r2SCAN ΔSCF on r2SCAN+rVV10 geometries run on pristine Mo(110), surface Mo atom (bonded to H and 10 Mo; level with the adsorbate-free surface's top heavy atom; one of 3 alike) beside the adsorbed product of the step aniline → NHPh* + H* (aniline dissociates at a bond to H), coverage 0.89 × 10¹⁴ cm⁻² (remark: its lab check passed, but had no case like this; the product may have lower forms) finished: Mo 3d5/2 core-electron binding energy (CEBE) from E_F on a scale anchored to one measured line = 227.73 eV, Mo 3d5/2 chemical shift referenced to the substrate's own Mo 3d5/2 line = -0.17 eV, Mo 3d5/2 initial-state shift vs. the substrate line = -0.08 eV, final-state contribution to the Mo 3d5/2 core-level shift relative to the substrate peak = -0.09 eV